Calculated properties

| compound | system | theory | remark | net s spin on the atom (in its PAW sphere) [electrons] | net p spin on the atom (in its PAW sphere) [electrons] | net d spin on the atom (in its PAW sphere) [electrons] |
|---|---|---|---|---|---|---|
| low-density a-InGaZnO₄ model with ρ = 5.24 g·cm⁻³ | Ga atom (neighbours O at 1.84, 1.85 and 1.85 Å; nearest metal Ga at 2.77 Å; 1.82 Å from the defect) at an O vacancy (charge +1; the missing O was bonded to 2 Ga and 1 Zn; nearest metals Ga at 1.6 Å, Ga at 1.8 Å, Zn at 2.0 Å, Zn at 3.1 Å and Ga at 3.7 Å) | LAK on r2SCAN geometries | a learned potential made the glass; this form is never the stable one in HSE06 | 0.031 | 0.064 | 0.019 |